Compound	Space group	Case	Theory	Mean distance to the nearest neighbour [Å]	Shortest distance from S to its first shell of neighbours [Å]	Longest distance from S to its first shell of neighbours [Å]
marcasite FeS2	Pnnm	+3% biaxial strain in the (001) plane, other dimensions held	GGA-PBE	2.272	2.272	2.336